Simulation summary

According to HSE06, C on the Si site next to a Mg-on-Si substitution (C_Si–Mg_Si) in 4H-SiC (Si(k) and Si(k) sites, total magnetization 1 μ_B (q = -1) and 0 μ_B (q = -2)) (remark: such values missed their lab check) has an emission bandwidth at 0 K for electron capture by a center of charge -1 of 0.45 eV and an emission FWHM at 0 K for hole capture in charge state -2 of 0.40 eV. At the HSE06 level, Rh on Hf's site in HfZrO4 in Pc (net spin 2 μB at charge +1 and 1 μB at charge 0) (remark: such values missed their lab check) shows an emission bandwidth at 0 K for electron capture by a center of charge +1 of 0.49 eV.